crystal	case	method	average distance between the defect O atom and 2 neighboring Al atoms [Å]	total spin magnetic moment [μ_B]
aluminium nitride	O(N)–Ti(Al) center, C1-symmetric defect with net charge -1	r2SCAN	1.824	3